PBEsol predicts that RhCu4Zn5 in P4/mmm has an atomic volume of 12 A^3/atom. EAM (force field) gives TiTaMo3 in Fmm2 an atomic volume of 16 A^3/atom. r²SCAN predicts that Pd8Ni3Pt in P1 has an atomic volume of 14 A^3/atom. r2SCAN+D3(BJ) predicts that SnV2S6 in C2/m has an atomic volume of 20 A^3/atom.